Simulation summary

When cubic HfAg3F8 (Pm-3m, no. 221) is calculated with r2SCAN, the mean Ag spin moment together with the spin it induces in its surroundings is 0.33 Bohr magnetons.
When K2NbI4Br2 (C2/m) is calculated with r2SCAN+rVV10, the mean Nb spin moment together with the spin it induces in its surroundings is 1 Bohr magnetons.